{"compound": "IrRu", "space_group": "P-6m2", "system": "(11-20) facet, t_film = 8.1 Å", "method": "DFT-LDA", "DOS near EF (about ±0.2 eV) [states/eV per atom]": 1.530}
{"compound": "orthorhombic platinum silicide", "system": "(001) facet, t_film = 9.0 Å", "method": "PW91", "theoretical VBM–CBM gap [eV]": 0.00, "observed": "bulk PtSi (B31, Pnma): band gap 0 eV (a metal, no gap)"}
{"compound": "FeBiLaScO6", "space_group": "R3", "method": "DFT-LDA", "remark": "not the ground state; doubtful", "me* [m₀]": 2.67}
{"compound": "cadmium indium selenide", "space_group": "I-42m", "system": "(101) facet, t_film = 10.6 Å", "method": "optB86b-vdW", "CBM depth below vacuum [eV]": 4.93}
{"compound": "Li6VBr7Cl", "space_group": "I4mm", "method": "PET-OMat-S (machine-learned potential)", "volume per atom [Å3/atom]": 21.8}
{"compound": "rutile titanium dioxide", "space_group": "P4_2/mnm", "system": "(110) facet, t_film = 6.5 Å", "method": "PBE0+D3(BJ)-ATM", "CBM depth below vacuum [eV]": 4.19, "observed": "TiO2 (rutile, P42/mnm): electron affinity 3.9 eV (approximate)"}
{"compound": "BiSbSeTe2", "space_group": "R3m", "system": "atomically thin sheet, 3L", "method": "hybrid DFT (HSE06)", "remark": "doubtful", "CBM depth below vacuum [eV]": 4.69}
{"compound": "In8Te2Se3S3", "space_group": "P3m1", "method": "PBE+D3(BJ)", "theoretical HOMO-LUMO gap [eV]": 0.139}